* slab model of the orthorhombic Pca21 ZrO$_2$ (011) surface (free-standing, 8 cation layers), spontaneous polarization along c, positive termination gains 2 F⁻ and negative termination has 2 O swapped for F, both per 38 Å²: r²SCAN+rVV10 (remark: not checked against measurements; it may have no barrier to the lower form; only metastable) avg. cation Bader charge, cation layer no. 1 from positive polar face 2.65 e, avg. cation Bader charge, cation layer no. 2 from positive polar face 2.68 e, avg. cation Bader charge, cation layer no. 3 from positive polar face 2.67 e, avg. cation Bader charge, cation layer no. 4 from positive polar face 2.68 e, avg. cation Bader charge, cation layer no. 5 from positive polar face 2.68 e, avg. cation Bader charge, cation layer no. 6 from positive polar face 2.67 e
* freestanding Hf$_{0.5}$Zr$_{0.5}$O$_2$ membrane with (112) faces and 8 cation layers, derived from the tetragonal P42/nmc polymorph, indexed with a = 3.6 Å, b = 3.6 Å, c = 5.2 Å, alternating Hf/Zr planes, (2×1) surface cell, unpassivated: r²SCAN+rVV10 (remark: not checked against measurements; it may have no barrier to the lower form; only metastable) mean Bader charge of the cations in cation layer 1, counted inward from the surface and averaged over the two faces 2.59 e, mean Bader charge of the cations in cation layer 2, counted inward from the surface and averaged over the two faces 2.64 e, mean Bader charge of the cations in cation layer 3, counted inward from the surface and averaged over the two faces 2.69 e, mean Bader charge of the cations in cation layer 4, counted inward from the surface and averaged over the two faces 2.68 e
* free-standing (211) slab of antipolar orthorhombic (Pbca) HfO$_2$ with 4 cation layers, Miller indices referred to a 10.0 × 5.2 × 5.0 Å cell, clean surface: r²SCAN+rVV10 (remark: not checked against measurements) mean Bader charge of the cations in cation layer 1, counted inward from the surface and averaged over the two faces 2.63 e, mean Bader charge of the cations in cation layer 2, counted inward from the surface and averaged over the two faces 2.66 e